Calculated properties

rev-vdW-DF2 run on Mg4Au2In in R-3m, (10-11) surface, 11.9 Å film finished: electronic density of states near the Fermi level (within about 0.2 eV) = 0.435 states/eV per atom